First-principles data

| crystal | space group | system | functional | remark | result | measured |
|---|---|---|---|---|---|---|
| VAgGa | No. 129 | - | LDA | - | E_form -0.15 eV per atom | - |
| Sr2FeAuO6 | No. 148 | - | MACE-MPA-0 (machine-learned potential) | not the ground state | K0 128 GPa | - |
| RbO2F2 | No. 12 | - | HSE06 | - | volume 19.8 Å³ per atom | - |
| Pd4AlGa3 | No. 229 | - | r2SCAN+rVV10 | - | density of states within about 0.4 eV of the Fermi energy 0.324 states/eV per atom | - |
| B2 TiCo | Pm-3m | +3% biaxial strain in the (110) plane, other dimensions held | r²SCAN | - | density of states within about 0.2 eV of the Fermi energy 0.575 states/eV per atom; mean Fermi speed 4.092 10⁵ m/s; spin polarization near the Fermi level 64.33 %; largest local magnetic moment (spin contribution) 1.496 μB; energy relative to the unstrained structure 26.31 meV per atom; average in-plane stress (tensile positive) 9.762 GPa | - |
| LiBiF4 | No. 141 | - | HSE12s | - | CBM effective mass 1.02 m_0 | - |
| Y2AlSi2 | No. 71 | -0.5% isotropic strain within the (001) plane | HISS | - | density of states within about 0.2 eV of the Fermi energy 0.331 states/eV per atom; energy relative to the unstrained structure 0.611 meV per atom; average in-plane stress (tensile positive) -0.988 GPa | - |
| CoRu7 | No. 225 | - | HSE06 | - | lowest zone-center optical phonon frequency (negative if imaginary) 93.87 cm⁻¹ | - |
| YRuCu | No. 74 | -2% isotropic strain within the (001) plane | r²SCAN | - | density of states within about 0.2 eV of the Fermi energy 0.535 states/eV per atom; energy relative to the unstrained structure 8.640 meV per atom; average in-plane stress (tensile positive) -4.305 GPa | - |
| Ge3Si5 | No. 215 | - | r²SCAN | - | E_form 0.01 eV per atom | - |
| CsRb2BiF6 | No. 146 | - | PBEsol | - | K0 23 GPa | - |
| InAlGa2Se6 | No. 8 | - | rMS-RPBEl | - | E_form -0.51 eV per atom | - |
| CaPbF4 | No. 123 | - | rMS-RPBEl | - | volume 16.3 Å³ per atom | - |
| Ga5PAs4 | No. 82 | - | LDA | - | volume 21.6 Å³ per atom | - |
| GdIr2Si2 | No. 139 | +1% isotropic strain within the (001) plane | PET-OMat-S (machine-learned potential) | - | highest Γ-point phonon frequency of the simulation cell 447.6 cm⁻¹; energy relative to the unstrained structure 3.660 meV per atom; average in-plane stress (tensile positive) 3.325 GPa | - |
| InAl3N2As2 | Cm | - | HSE06 | - | computed VBM–CBM gap 0.00 eV | - |
| Mo2RhPt | No. 47 | - | PBEsol | - | a 2.701 Å; length of lattice vector b 3.988 Å; length of lattice vector c 5.413 Å; crystallographic density Dx 13.95 g/cm^3; average distance from each atom to its closest neighbor 2.660 Å | - |
| HfTiSb | No. 129 | - | LDA | - | density of states within about 0.2 eV of the Fermi energy 0.574 states/eV per atom | - |
| CsKBrI | No. 160 | uniaxial [0001] strain of +2%, laterally clamped | r²SCAN | - | average distance from each atom to its closest neighbor 3.523 Å; shortest center-to-vertex distance in the Br coordination polyhedron 3.429 Å; first-shell Br bond distance (max.) 3.663 Å | - |
| MgCdS2 | No. 160 | -0.5% [0001] uniaxial strain | GW (G0W0 from HSE06) | - | computed direct gap Eg,dir 3.564 eV | - |
| B4PAsSb2 | No. 38 | - | PBEsol | - | volume 15.1 Å³ per atom | - |
| YScRuAg | No. 99 | - | vdW-DF2 | - | volume 21.5 Å³ per atom | - |
| TaMoW2 | No. 225 | - | LDA | - | volume 15.6 Å³ per atom | - |
| RbScTe2 | P63/mmc | - | rSCAN | - | computed direct gap Eg,dir 1.669 eV | - |
| Hg2Be3S3Te2 | No. 160 | - | r²SCAN | without LO-TO splitting | maximum zone-center phonon frequency (no LO-TO splitting) 621 cm⁻¹ | - |
| TiAl | No. 51 | - | TM | - | computed VBM–CBM gap 0.00 eV | TiAl (phase not stated): band gap = 0 eV (metallic, no gap) |
| RbK2InCl4 | No. 10 | +0.75% isotropic strain within the (001) plane | PET-OMat-S (machine-learned potential) | - | volume 34.3 Å³ per atom | - |
| TiZn2 | P-62m | - | PBEsol | doubtful | phonon-limited basal-plane resistivity at room temperature 70.45 uOhm cm; c-axis ρe-ph at room temperature 27.71 uOhm cm; electron-phonon coupling strength λ 0.188; electronic mean free path ℓ at room temperature 5.631 nm | - |
| MgVO2 | No. 12 | +1% [100] uniaxial strain | r²SCAN | - | magnetic moment per atom 0.00 μ_B/atom | - |
| Ag3SbO4 | P-43n | -2% uniaxial strain along [110] | PET-OMat-S (machine-learned potential) | - | volume 16.0 Å³ per atom | - |
| Ca4Po3S | Pm-3m | - | r²SCAN | - | volume 32.2 Å³ per atom | - |
| KNa2Sb | No. 225 | - | TASK | - | computed VBM–CBM gap 3.05 eV | band gap = 1.0 eV (cubic, AlCu2Mn type, p-type) |